First-principles data

DFT (PBEsol) run on Fe3Co3Pt2Ni2 in Pm finished: lattice parameter a = 6.391 Å, lattice parameter b = 2.725 Å, length of lattice vector c = 6.764 Å
r2SCAN meta-GGA run on MgHf₄Se₈ in R3̄m, No. 166, point defect Zr_Hf (site 1 of 2), on 1 of 8 sublattice sites finished: lattice parameter a = 7.461 Å, length of lattice vector c = 19.59 Å, avg. dopant–NN distance (6 neighbors) = 2.707 Å, relative variation of the volume per atom = 0.619 %
SCAN+rVV10 run on Ti2CO in I41/amd, (110) surface, 7.5 Å film finished: density of states N(E) averaged over approximately EF ± 0.2 eV = 0.446 states/eV per atom
r2SCAN+SOC run on Ca₂RuZn₆(0001) surface in P3̄m1, No. 164, slab thickness = 17.4 Å finished: work function = 3.78 eV
PET-MAD-S 1.6 (machine-learned potential) run on Mg2Ag3In in P-3m1, (11-20) surface, 4.7 Å film finished: surface energy = 0.80 J/m^2
r2SCAN meta-GGA run on Y₃AlO₆ in R3̄, No. 148 finished: lattice parameter a = 9.245 Å, length of lattice vector c = 10.58 Å
TM run on Hf₁₀PtSb₅ in C2, No. 5 finished: density of states N(E) averaged over approximately EF ± 0.4 eV = 0.649 states/eV per atom
r2SCAN+D3(BJ) run on InAlS2Se in Cmc21, sheet, 1 layer finished: cleaving energy = 0.28 J/m^2
r2SCAN meta-GGA run on Ti₂Mn₃Si in P6₃/mmc, No. 194 finished: density of states N(E) averaged over approximately EF ± 0.4 eV = 1.022 states/eV per atom, G_Hill = 111.8 GPa, Young's modulus (Voigt–Reuss–Hill average) = 287.8 GPa, elastic stiffness c11 = 390.9 GPa, elastic stiffness c12 = 153.4 GPa, elastic stiffness c13 = 136.8 GPa
r2SCANh run on CuInSi₂O₆ in R3, No. 146 (remark: doubtful) finished: calculated widest gap in the density of states around EF = 1.601 eV
optB88-vdW run on Pt₅Pd₃(110) surface in P4/mmm, No. 123, slab thickness = 3.9 Å (remark: doubtful) finished: density of states N(E) averaged over approximately EF ± 0.2 eV = 1.846 states/eV per atom
HSE06 hybrid DFT run on Cr₂Ag₂SbS₆(010) surface in C2/m, No. 12, slab thickness = 10.7 Å finished: conduction band minimum below the vacuum level = 4.34 eV
r2SCAN meta-GGA run on Fe₇Co₂PtNi₄ in P2/m, No. 10 finished: lattice parameter a = 5.911 Å, lattice parameter b = 3.382 Å, length of lattice vector c = 8.291 Å
DFT (PBEsol) run on Ti₄Pt₃ in R3̄, No. 148, point defect Hᵢ (q = 0), 28-site supercell finished: density of states N(E) averaged over approximately EF ± 0.4 eV = 1.038 states/eV per atom
HSE06 hybrid DFT run on La₂Zr₂O₇ pyrochlore, point defect Fe_Zr, on 1 of 8 sublattice sites finished: calculated widest gap in the density of states around EF = 1.365 eV, calculated HOMO-LUMO energy gap ΔEHL = 1.365 eV, M_tot per cell = 4 μB, largest local spin magnetic moment μ_spin = 3.532 μB
r2SCAN meta-GGA run on La₂FeAlO₆(100) surface in I4/m, No. 87, slab thickness = 5.4 Å (remark: not the ground state) finished: conduction band minimum below the vacuum level = 3.49 eV